{"formula": "low-density amorphous InGaZnO4 (4.75 g/cm³)", "case": "Zn atom (neighbours O at 1.85, 1.85 and 2.09 Å; H at 1.68 Å; nearest metal Ga at 3.10 Å; 1.68 Å from the defect) at interstitial H (charge 0; as H on metal; nearest metals Zn at 1.7 Å, Ga at 2.0 Å, Zn at 3.3 Å, Zn at 3.7 Å and In at 3.7 Å)", "xc": "LAK on r2SCAN geometries", "remark": "a learned potential made the glass; the structure isn't a minimum in HSE06; the isotropic part lacks core polarization; this form is never the stable one in HSE06", "A_iso(⁶⁷Zn) [MHz]": -73.0, "principal ⁶⁷Zn hyperfine coupling constant of smallest magnitude [MHz]": -59.0, "intermediate-magnitude principal component of the zinc-67 hyperfine interaction [MHz]": -64.0, "principal ⁶⁷Zn hyperfine coupling constant of largest magnitude [MHz]": -98.0}